Calculated properties

Within HSE06, with r²SCAN's spin-orbit correction, ZnGa₂GeN₄ (space group I4̄2m, No. 121) is found to have a theoretical band gap in the photodiode of 2.99 eV.